SevenNet-l3i5 (machine-learned potential) predicts that BaSr2O3 (No. 164) (remark: without LO-TO splitting) has a highest zone-center phonon frequency of 397 cm-1.

PET-OMat-S (machine-learned potential) gives SmRh2InBi (No. 107) (remark: without LO-TO splitting) a highest zone-center phonon frequency of 219 cm-1.

LDA gives BiF3 (bismuth trifluoride) (No. 225) (remark: without LO-TO splitting) a highest zone-center phonon frequency of 364 cm-1.

MACE-MPA-0 (machine-learned potential) predicts that Mg4SSe2Te (P3m1) (remark: without LO-TO splitting) has a highest zone-center phonon frequency of 353 cm-1.

PET-OMat-S+D3(BJ) (machine-learned potential) predicts that GaSc5N6 (P-6m2) (remark: without LO-TO splitting) has a highest zone-center phonon frequency of 674 cm-1.

rev-vdW-DF2 gives HfSiTe (hafnium silicon telluride) (No. 129) (remark: without LO-TO splitting) a highest zone-center phonon frequency of 323 cm-1.

MACE-MPA-0 (machine-learned potential) gives CaRuO2S (No. 123) (remark: without LO-TO splitting) a highest zone-center phonon frequency of 634 cm-1.

r2SCAN predicts that Ga2AlPAs2 (No. 156) (remark: without LO-TO splitting) has a highest zone-center phonon frequency of 416 cm-1.

PET-OMAD-S (machine-learned potential) gives YScGaN3 (No. 156) (with the lattice vectors of YScInN3) (remark: without LO-TO splitting) a highest zone-center phonon frequency of 567 cm-1.

PBE+D3 gives Na3As-type lithium phosphide (remark: without LO-TO splitting) a highest zone-center phonon frequency of 508 cm-1.

LDA predicts that Ga2Se2Te (No. 160) (remark: without LO-TO splitting) has a highest zone-center phonon frequency of 234 cm-1.

EAM (force field) predicts that CoPtAl2 (No. 156) (remark: doubtful: it relaxed to a cell whose proportions differ from the given one's by over 8%; without LO-TO splitting) has a highest zone-center phonon frequency of 306 cm-1.

PBEsol gives GaScN2 (No. 160) (with the lattice vectors of GaAlN2) (remark: without LO-TO splitting) a highest zone-center phonon frequency of 777 cm-1.

MACE-MPA-0 (machine-learned potential) gives CuRu2P2I2 (No. 216) (remark: without LO-TO splitting) a highest zone-center phonon frequency of 327 cm-1.

PBE predicts that Ga7P5As2 (No. 160) (remark: without LO-TO splitting) has a highest zone-center phonon frequency of 370 cm-1.

PBE+D3(BJ) gives TlGaSeTe (No. 160) (remark: without LO-TO splitting) a highest zone-center phonon frequency of 229 cm-1.

PET-OMat-S (machine-learned potential) predicts that ZrRuSi2 (No. 31) (remark: without LO-TO splitting) has a highest zone-center phonon frequency of 394 cm-1.

PET-OMat-S+D3(BJ) (machine-learned potential) gives CuAu-ordered Ga2AsP (No. 115) (remark: without LO-TO splitting) a highest zone-center phonon frequency of 347 cm-1.

PET-OMat-S (machine-learned potential) predicts that HfWZn6 (P4/mmm) (remark: without LO-TO splitting) has a highest zone-center phonon frequency of 206 cm-1.

PBE predicts that Al4Sb3As (No. 38) (remark: without LO-TO splitting) has a highest zone-center phonon frequency of 340 cm-1.

r2SCAN gives NbMnCoAl (No. 216) (-1.5% biaxial strain parallel to (001)) (remark: without LO-TO splitting) a highest zone-center phonon frequency of 358 cm-1.

PW91 gives Sn3Ge (No. 115) (under biaxial strain of -2.4% in the (001) plane, other dimensions fixed) (remark: without LO-TO splitting) a highest zone-center phonon frequency of 214 cm-1.

MACE-MPA-0 (machine-learned potential) predicts that Mg3SbBi (P3m1) (-0.8% biaxial strain in the (0001) plane) (remark: without LO-TO splitting) has a highest zone-center phonon frequency of 225 cm-1.

PBE predicts that SrAu5 (No. 191) (uniaxial strain ε = -0.75% along [0001]) (remark: without LO-TO splitting) has a highest zone-center phonon frequency of 164 cm-1.

PBEsol predicts that In2AlSb2As (No. 156) (+1.2% biaxial strain parallel to (0001)) (remark: without LO-TO splitting) has a highest zone-center phonon frequency of 340 cm-1.

PET-OMat-S (machine-learned potential) gives CrMoO6 (No. 127) (remark: without LO-TO splitting) a highest zone-center phonon frequency of 874 cm-1.

r2SCAN gives BaHgSe2 (No. 166) (remark: without LO-TO splitting) a highest zone-center phonon frequency of 255 cm-1.

GFN1-xTB (tight binding) gives Mo3ReS5Se3 (No. 156) (remark: doubtful: it relaxed to a cell whose proportions differ from the given one's by over 8%; without LO-TO splitting) a highest zone-center phonon frequency of 394 cm-1.

PET-OMat-S (machine-learned potential) predicts that WC-type niobium nitride (-3.6% biaxial strain parallel to (10-10)) (remark: without LO-TO splitting) has a highest zone-center phonon frequency of 615 cm-1.

PBEsol gives WMoO6 (No. 99) (-1.6% biaxial strain parallel to (001)) (remark: without LO-TO splitting) a highest zone-center phonon frequency of 1060 cm-1.

PET-OMat-S (machine-learned potential) predicts that AuCuSn2 (No. 187) (remark: without LO-TO splitting) has a highest zone-center phonon frequency of 220 cm-1.

PBEsol predicts that Li3As (I4/mmm) (on the lattice of Li3Sb) (remark: without LO-TO splitting) has a highest zone-center phonon frequency of 309 cm-1.